First-principles data

Ni10SnSb (C2/m) / r²SCAN / average nearest-neighbor distance around Sb (CN = 12) 2.585 Å / average nearest-neighbor distance around Sn (CN = 12) 2.592 Å